Computed values

Compound & Space group & System & Method & Remark & Result \\
\hline
Sr$_{2}$RuAlO$_{6}$ & Fm-3m, cubic & +2% biaxial strain in the (001) plane & DFT-HSE06 & not the ground state & net moment 0.30 μB per atom \\
Ba2CdZnO2S2 & P3m1 & - & TASK & - & calculated smallest direct gap 3.615 eV \\
LaCrC$_{2}$ & Amm2, orthorhombic & - & PET-OMat-S (machine-learned potential) & - & shear modulus (Hill average) 43.03 GPa; Young's modulus (Hill average) 113.6 GPa; Poisson's ratio (Hill average) 0.320; longitudinal speed of sound in a polycrystal 5.145 km/s; transverse speed of sound in a polycrystal 2.647 km/s; elastic Debye temperature 361.7 K \\
Ir$_{5}$Cu$_{2}$Ni & R-3m, rhombohedral & - & MACE-MPA-0 (machine-learned potential) & - & volume 13.5 Å³ per atom \\
YHCl$_{2}$ & P6$_{3}$/mmc, hexagonal & +0.5% uniaxial strain along [1-100] & HSE06+D3(BJ) & - & mean electron mass 0.78 electron masses \\
ZrHfGaC & P3m1 & - & MACE-MPA-0 (machine-learned potential) & - & volume 16.7 Å³ per atom \\
C$_{16}$H$_{11}$BrO & P2$_{1}$/c, monoclinic & - & r²SCAN+D3(BJ) & - & calculated smallest direct gap 2.069 eV \\
CoAg2AuIn2 & P-4m2 & on the lattice of CoPd2AuIn2 & PBEsol+DMFT & - & calculated band gap 0.00 eV \\
AuSn$_{4}$InSb$_{4}$ & P2, monoclinic & -1.5% uniaxial strain along [001] & OFR2 & - & calculated band gap 0.00 eV \\
ScGeTaO$_{6}$ & P4$_{2}$nm, tetragonal & - & DFT-PBEsol & - & mean electron mass 1.03 electron masses \\
Al$_{2}$GaN$_{2}$As & I4mm, tetragonal & - & PET-OMAD-S (machine-learned potential) & - & volume 12.4 Å³ per atom \\
BaPbHgO2Cl2 & Cm & - & TPSS & - & hole mass (harmonic mean over directions) 2.333 m_e \\
Cu3W13 & Amm2 & - & rev-vdW-DF2 & - & density of states within about 0.4 eV of the Fermi level 0.726 states/eV per atom \\
TiIrCuIn & F-43m, cubic & on the lattice of ZrIrCuIn & DFT-PBEsol & - & density of states within about 0.2 eV of the Fermi level 0.906 states/eV per atom; mean Fermi velocity 2.732 10⁵ m/s; shear modulus (Hill average) 17.71 GPa; Young's modulus (Hill average) 50.56 GPa; elastic constant C11 128.1 GPa; elastic constant C12 110.3 GPa \\
KCaHgSb & P-43m, cubic & on the lattice of KBaHgSb & DD-r²SCANH & - & calculated smallest direct gap 1.517 eV \\
ordered Hg$_{0.8}$Zn$_{0.2}$Se$_{0.8}$Te$_{0.2}$ & Imm2, orthorhombic & - & SevenNet-l3i5 (machine-learned potential) & without LO-TO splitting & top optical phonon 175 cm⁻¹ \\
IrPt$_{6}$Ag$_{3}$ & P3m1, trigonal & - & HSE12 & - & volume 15.6 Å³ per atom \\
Pb$_{2}$CdSn$_{3}$S$_{6}$ & C2/m, monoclinic & - & PET-OMAD-S (machine-learned potential) & without LO-TO splitting & top optical phonon 239 cm⁻¹ \\
AlB$_{4}$N$_{5}$ & I-4, tetragonal & - & GFN1-xTB (tight binding) & - & volume 6.9 Å³ per atom \\
ordered Ag$_{3}$OCl$_{0.5}$Br$_{0.5}$ & Cmmm, orthorhombic & - & WC & without LO-TO splitting & top optical phonon 418 cm⁻¹ \\
Co$_{2}$B & I4/mcm, tetragonal & +2.4% biaxial strain in the (001) plane, other dimensions held & PET-OMat-S (machine-learned potential) & - & energy relative to the unstrained cell 17.78 meV/atom; mean in-plane stress, positive in tension 12.95 GPa \\
FrNa$_{2}$LiCu$_{2}$P$_{2}$ & C2/m, monoclinic & at 4 GPa & DFT-PBEsol & - & calculated band gap 0.23 eV \\
Ba$_{2}$YInAg$_{2}$S$_{2}$Se$_{4}$ & C2/m, monoclinic & +1.5% uniaxial strain along [100], other dimensions held & DFT-PBEsol & - & mean electron mass 0.18 electron masses \\
K$_{4}$AuH$_{3}$ & Fmmm, orthorhombic & - & SevenNet-0 (machine-learned potential) & - & energy of formation -0.16 eV per atom \\
MgSc2SiSe6 & R-3 & - & DFT-HSE06 & - & calculated band gap 1.45 eV \\
CsLaSTe & R3m, rhombohedral & -2.4% biaxial strain in the (0001) plane & N12 & - & volume 35.6 Å³ per atom \\
Hf2Sn3S2Se8 & P3m1 & +4.5% biaxial strain in the (0001) plane & r²SCAN+D3(BJ) & - & energy relative to the unstrained cell 41.08 meV/atom; mean in-plane stress, positive in tension 5.447 GPa \\
TaCoNi$_{2}$ & Amm2, orthorhombic & +3% biaxial strain in the (001) plane, other dimensions held & LDA (VWN) & - & calculated band gap 0.00 eV \\
Zn$_{6}$InO$_{8}$ & Fm-3m, cubic & - & DFT-HSE06 & doubtful: it includes the strain energy of another functional's geometry & energy of formation -1.12 eV per atom \\
Ti$_{4}$NbMo$_{5}$ & P4/mmm, tetragonal & - & DFT-r2SCAN & - & density of states within about 0.2 eV of the Fermi level 1.468 states/eV per atom \\
C$_{6}$FI$_{2}$N$_{3}$O$_{6}$ & C2, monoclinic & - & r²SCAN+D4 & doubtful & mean electron mass 3.32 electron masses \\
LaRuIrAsP & C2221 & - & PBEsol+DMFT & - & largest lasting moment of a d shell in the paramagnet 0.000 μB; largest instantaneous moment of a d shell 1.449 μB; mass enhancement of the quasiparticles 1.035 \\